{"compound": "Hf4O", "space_group": "Pm-3m", "method": "LDA", "density of states N(E) averaged over approximately EF ± 0.2 eV [states/eV per atom]": 0.732}